- monoclinic Ga5Rh2La5 (C2/m): r2SCAN meta-GGA plasma frequency ωp 2.44 eV, root-mean-square Fermi velocity 2.63 ×10⁵ m/s, electrical resistivity times electron MFP 23.7 ×10⁻¹⁶ Ω m², lowest plasma frequency ωp 2.20 eV, largest principal plasma frequency 2.58 eV, best-axis ρλ 20.9 ×10⁻¹⁶ Ω m²
- orthorhombic RuNiCa (Imma): r2SCAN meta-GGA plasma frequency ωp 4.69 eV, root-mean-square Fermi velocity 4.25 ×10⁵ m/s, electrical resistivity times electron MFP 10.8 ×10⁻¹⁶ Ω m², lowest plasma frequency ωp 3.13 eV, largest principal plasma frequency 6.31 eV, best-axis ρλ 6.64 ×10⁻¹⁶ Ω m²
- tetragonal SnGa4Ag3Ba2 (P-4m2): r2SCAN meta-GGA plasma frequency ωp 4.27 eV, root-mean-square Fermi velocity 5.98 ×10⁵ m/s, electrical resistivity times electron MFP 16.7 ×10⁻¹⁶ Ω m², lowest plasma frequency ωp 2.74 eV, largest principal plasma frequency 4.86 eV, best-axis ρλ 13.1 ×10⁻¹⁶ Ω m²
- tetragonal Bi4CdBa2Li3 (P-4m2): r2SCAN+rVV10 plasma frequency ωp 4.45 eV, root-mean-square Fermi velocity 16.0 ×10⁵ m/s, electrical resistivity times electron MFP 39.6 ×10⁻¹⁶ Ω m², lowest plasma frequency ωp 0.16 eV, largest principal plasma frequency 5.45 eV, best-axis ρλ 26.4 ×10⁻¹⁶ Ω m²
- hexagonal InTi4C2As (P-6m2): r2SCAN meta-GGA plasma frequency ωp 3.76 eV, root-mean-square Fermi velocity 4.11 ×10⁵ m/s, electrical resistivity times electron MFP 14.9 ×10⁻¹⁶ Ω m², lowest plasma frequency ωp 2.60 eV, largest principal plasma frequency 4.22 eV, best-axis ρλ 11.9 ×10⁻¹⁶ Ω m²
- tetragonal CdPt5Ge (P4/mmm): r2SCAN meta-GGA plasma frequency ωp 5.34 eV, root-mean-square Fermi velocity 5.25 ×10⁵ m/s, electrical resistivity times electron MFP 10.4 ×10⁻¹⁶ Ω m², lowest plasma frequency ωp 5.01 eV, largest principal plasma frequency 5.50 eV, best-axis ρλ 10.3 ×10⁻¹⁶ Ω m²
- hexagonal ZrCaSe3 (P63/mmc): r2SCAN+rVV10 plasma frequency ωp 0.72 eV, root-mean-square Fermi velocity 2.54 ×10⁵ m/s, electrical resistivity times electron MFP 257 ×10⁻¹⁶ Ω m², lowest plasma frequency ωp 0.71 eV, largest principal plasma frequency 0.73 eV, best-axis ρλ 251 ×10⁻¹⁶ Ω m²
- monoclinic Pd2Ni3Ti4 (C2/m): r2SCAN meta-GGA plasma frequency ωp 2.71 eV, root-mean-square Fermi velocity 2.32 ×10⁵ m/s, electrical resistivity times electron MFP 17.6 ×10⁻¹⁶ Ω m², lowest plasma frequency ωp 2.24 eV, largest principal plasma frequency 3.05 eV, best-axis ρλ 15.0 ×10⁻¹⁶ Ω m²